Calculated properties

* PdRhMg2 (space group P4/mmm, tetragonal): r2SCAN plasma frequency 5.73 eV, rms Fermi velocity 8.78 ×10⁵ m/s, resistivity times mean free path 13.7 ×10⁻¹⁶ Ω m², lowest plasma frequency 5.43 eV, highest plasma frequency 5.87 eV, resistivity times mean free path along best axis 12.8 ×10⁻¹⁶ Ω m²